{"compound": "NpCuPO(100) surface", "space_group": "P4/nmm", "system": "t_film = 3.7 Å", "method": "PBEsol", "DOS near EF (about ±0.2 eV) [states/eV per atom]": 1.650, "near-EF spin polarization [%]": 79.79, "largest atomic spin magnetic moment [μ_B]": 2.700}
{"compound": "LaAu2GaSn(100) surface", "space_group": "P4/nmm", "system": "t_film = 6.8 Å", "method": "LDA", "DOS near EF (about ±0.2 eV) [states/eV per atom]": 0.703}
{"compound": "SrMg2Pt(11-20) surface", "space_group": "R3m", "system": "t_film = 13.8 Å", "method": "r²SCAN+SOC", "remark": "doubtful", "DOS near EF (about ±0.2 eV) [states/eV per atom]": 0.527}
{"compound": "Pd3In(311) surface", "space_group": "Pm-3m", "system": "t_film = 4.8 Å", "method": "HSE06", "DOS near EF (about ±0.2 eV) [states/eV per atom]": 0.361}
{"compound": "Zr2Sn", "space_group": "P63/mmc", "system": "(10-10) surface, 8.7 Å film", "method": "PBEsol", "DOS near EF (about ±0.2 eV) [states/eV per atom]": 0.982}
{"compound": "InAuNiSn", "space_group": "C2/m", "method": "r²SCAN+rVV10", "DOS near EF (about ±0.2 eV) [states/eV per atom]": 0.451}
{"compound": "Ru2PtAg", "space_group": "R3m", "method": "r2SCAN", "DOS near EF (about ±0.2 eV) [states/eV per atom]": 0.818, "Fermi-surface average of vF [10⁵ m/s]": 5.071}
{"compound": "MgZr2Pt(110) surface", "space_group": "P4mm", "system": "t_film = 4.7 Å", "method": "mBEEF", "DOS near EF (about ±0.2 eV) [states/eV per atom]": 1.049}
{"compound": "CaNbO3(100) surface", "space_group": "Pnma", "system": "t_film = 8.5 Å", "method": "PBEsol", "DOS near EF (about ±0.2 eV) [states/eV per atom]": 0.457}
{"compound": "Nb5Pd4Au(110) surface", "space_group": "P4/mmm", "system": "t_film = 3.9 Å", "method": "HSE06", "DOS near EF (about ±0.2 eV) [states/eV per atom]": 0.795}
{"compound": "Au4Al(100) surface", "space_group": "I4/m", "system": "t_film = 10.8 Å", "method": "r2SCAN", "DOS near EF (about ±0.2 eV) [states/eV per atom]": 0.283}
{"compound": "TaFeRhZn", "space_group": "F-43m", "system": "(110) surface, 10.6 Å film", "method": "rMS-RPBEl", "DOS near EF (about ±0.2 eV) [states/eV per atom]": 0.525, "near-EF spin polarization [%]": -6.11, "largest atomic spin magnetic moment [μ_B]": 2.361}
{"compound": "HfZr3Pd2", "space_group": "P4mm", "system": "(110) surface, 9.3 Å film", "method": "MS-PBEl", "DOS near EF (about ±0.2 eV) [states/eV per atom]": 0.898}
{"compound": "Hf4VN4", "space_group": "I4/m", "method": "r2SCAN", "DOS near EF (about ±0.2 eV) [states/eV per atom]": 0.357}
{"compound": "Pt4NiGa", "space_group": "Cmmm", "system": "(100) surface, 7.8 Å film", "method": "r2SCAN", "DOS near EF (about ±0.2 eV) [states/eV per atom]": 0.755, "near-EF spin polarization [%]": -37.55, "largest atomic spin magnetic moment [μ_B]": 0.968}
{"compound": "BaZrP2", "space_group": "R-3m", "method": "r²SCAN+SOC", "DOS near EF (about ±0.2 eV) [states/eV per atom]": 0.133}
{"compound": "PdCu2Al", "space_group": "F-43m", "method": "vdW-DF-cx", "DOS near EF (about ±0.2 eV) [states/eV per atom]": 0.315, "Fermi-surface average of vF [10⁵ m/s]": 10.80}
{"compound": "MgLa3Al", "space_group": "Cmcm", "method": "PBEsol", "DOS near EF (about ±0.2 eV) [states/eV per atom]": 0.981, "Hill shear modulus [GPa]": 19.59, "Young's modulus (Voigt–Reuss–Hill average) [GPa]": 50.07, "Voigt-Reuss-Hill Poisson ratio ν_VRH": 0.278, "longitudinal sound speed in the polycrystalline material [km s⁻¹]": 3.445, "aggregate shear-wave velocity VS [km s⁻¹]": 1.911}
{"compound": "LaPtGe3(100) surface", "space_group": "I4mm", "system": "t_film = 9.0 Å", "method": "HISS", "remark": "doubtful", "DOS near EF (about ±0.2 eV) [states/eV per atom]": 0.203}
{"compound": "Y3NiAl3Ge2", "space_group": "P-62m", "system": "(10-10) surface, 11.9 Å film", "method": "r2SCAN", "DOS near EF (about ±0.2 eV) [states/eV per atom]": 0.298}
{"compound": "Co3Cu(11-20) surface", "space_group": "R-3m", "system": "t_film = 4.9 Å", "method": "HISS", "remark": "doubtful: the cells may be in different spin or electronic states, so their differences needn't come from the stated change", "DOS near EF (about ±0.2 eV) [states/eV per atom]": 0.279, "near-EF spin polarization [%]": 13.06, "largest atomic spin magnetic moment [μ_B]": 2.305}
{"compound": "FeCo4Al5(110) surface", "space_group": "P4/mmm", "system": "t_film = 4.0 Å", "method": "r2SCAN", "DOS near EF (about ±0.2 eV) [states/eV per atom]": 0.524, "near-EF spin polarization [%]": -16.33, "largest atomic spin magnetic moment [μ_B]": 2.650}
{"compound": "Sr2YCu3O6(101) surface", "space_group": "P4/mmm", "system": "t_film = 7.1 Å", "method": "BEEF-vdW", "DOS near EF (about ±0.2 eV) [states/eV per atom]": 0.396}
{"compound": "FePt3Ga(100) surface", "space_group": "C2/c", "system": "t_film = 4.4 Å", "method": "r²SCAN+rVV10", "DOS near EF (about ±0.2 eV) [states/eV per atom]": 0.491, "near-EF spin polarization [%]": -23.88, "largest atomic spin magnetic moment [μ_B]": 3.549}
{"compound": "CaAu2In", "space_group": "P63/mmc", "system": "(10-10) surface, 8.1 Å film", "method": "r²SCAN+SOC", "remark": "doubtful", "DOS near EF (about ±0.2 eV) [states/eV per atom]": 0.513}
{"compound": "AgCu2", "space_group": "I4/mmm", "method": "PBEsol", "DOS near EF (about ±0.2 eV) [states/eV per atom]": 0.289, "Fermi-surface average of vF [10⁵ m/s]": 10.35}
{"compound": "WNi8", "space_group": "I4/mmm", "method": "PBEsol", "DOS near EF (about ±0.2 eV) [states/eV per atom]": 1.204, "Hill shear modulus [GPa]": 102.5, "Young's modulus (Voigt–Reuss–Hill average) [GPa]": 270.0, "single-crystal elastic constant C11 [GPa]": 416.2, "single-crystal elastic constant C12 [GPa]": 116.0, "single-crystal elastic constant C13 [GPa]": 207.2}
{"compound": "FeTaTe3", "space_group": "P21/m", "system": "sheet, 1 layer", "method": "LDA", "DOS near EF (about ±0.2 eV) [states/eV per atom]": 0.415, "largest atomic spin magnetic moment [μ_B]": 1.864}
{"compound": "Ta6Ru7(10-11) surface", "space_group": "R-3m", "system": "t_film = 13.1 Å", "method": "HISS", "DOS near EF (about ±0.2 eV) [states/eV per atom]": 0.594}
{"compound": "Ni5AsTe2", "space_group": "I4/mmm", "system": "two-dimensional crystal, 2L", "method": "rVV10", "DOS near EF (about ±0.2 eV) [states/eV per atom]": 0.841}
{"compound": "YbCuAs2(100) surface", "space_group": "P4/nmm", "system": "t_film = 5.8 Å", "method": "PBEsol", "DOS near EF (about ±0.2 eV) [states/eV per atom]": 1.558}
{"compound": "Fe4Co", "space_group": "Fmmm", "system": "(001) surface, 9.9 Å film", "method": "HSE06", "DOS near EF (about ±0.2 eV) [states/eV per atom]": 0.450, "near-EF spin polarization [%]": -49.79, "largest atomic spin magnetic moment [μ_B]": 3.116}